formula	symmetry	theory	result
L12 PdAu3	-	PBEsol	electron-phonon-coupling-weighted log-average phonon energy 10.1 meV; twice the first moment of the Eliashberg function α²F(ω) 18 meV²
ReB3	P-6m2	PBEsol	electron-phonon-coupling-weighted log-average phonon energy 41.6 meV; twice the first moment of the Eliashberg function α²F(ω) 1029 meV²
Cu2Be	I4/mmm	PBEsol	electron-phonon-coupling-weighted log-average phonon energy 22.9 meV; twice the first moment of the Eliashberg function α²F(ω) 285 meV²
θ-CuGa2	P4/mmm	PBEsol	electron-phonon-coupling-weighted log-average phonon energy 13.4 meV; λ_L (clean limit) 29 nm; ξ_clean 9912 nm; twice the first moment of the Eliashberg function α²F(ω) 97 meV²
LaLuHg2	Fm-3m	PBEsol	electron-phonon-coupling-weighted log-average phonon energy 5.0 meV; λ_L (clean limit) 77 nm; ξ_clean 135 nm; superconducting gap anisotropy on the Fermi surface 70 %; twice the first moment of the Eliashberg function α²F(ω) 39 meV²
Ti3TlC	Pm-3m	PBEsol	electron-phonon-coupling-weighted log-average phonon energy 19.1 meV; twice the first moment of the Eliashberg function α²F(ω) 219 meV²
HfTi2N3	P-3m1	PBEsol	electron-phonon-coupling-weighted log-average phonon energy 31.9 meV; λ_L (clean limit) 37 nm; ξ_clean 83 nm; superconducting gap anisotropy on the Fermi surface 38 %; twice the first moment of the Eliashberg function α²F(ω) 1076 meV²
V4AlGeC2	P-6m2	PBEsol	electron-phonon-coupling-weighted log-average phonon energy 31.5 meV; twice the first moment of the Eliashberg function α²F(ω) 376 meV²